Sn2PbTe3(100) in Immm, no. 71, 4.5 Å slab by N12 => electron affinity 3.35 eV
RbAuBr4 in P21/c, (001) surface, 17.5 Å film by mBEEF => electron affinity 5.39 eV
ordered Cs0.2K0.8H(110) in C2/m, no. 12, 11.5 Å slab by r2SCAN+SOC => electron affinity 0.71 eV
SrLiP(11-20) in P-6m2, no. 187, 6.4 Å slab by r2SCAN+D4+SOC => electron affinity 2.79 eV
Tl2ZnF4 in I4/mmm, (100) surface, 4.1 Å film by EV93 => electron affinity 1.94 eV
Al2CO(110) in I-42d, no. 122, 6.2 Å slab by PBEsol => electron affinity 4.04 eV
ZrCdF6(001) in Fm-3m, no. 225, 8.4 Å slab by r2SCAN+rVV10 => electron affinity 3.93 eV
LaRb3Cl6(010) in C2/m, no. 12, 12.0 Å slab by PBEsol => electron affinity 2.67 eV
ordered In0.6Ga0.2Al0.2Sb(100) in Imm2, no. 44, 4.5 Å slab by vdW-DF3-opt1 => electron affinity 4.10 eV
NiRuSrO6(11-20) in P312, no. 149, 10.0 Å slab by PBEsol (remark: doubtful) => electron affinity 5.75 eV
Tl2MnSnCl6 in R-3, (11-20) surface, 11.1 Å film by HSE06 (remark: not the ground state) => electron affinity 2.83 eV
ordered CuIn0.5Al0.5Te2(100) in I-42m, no. 121, 12.2 Å slab by r2SCAN => electron affinity 3.94 eV